a-InGaZnO<sub>4</sub> (low density, 5.53 g/cc), Ga atom (bonded to 4 O at 1.82 to 1.86 Å), pristine, quenched model 6 | HSE06 on r2SCAN geometries (remark: such values missed their lab check; a learned potential made the glass) | ⁷¹Ga quadrupole coupling constant (C_Q) 11.6 MHz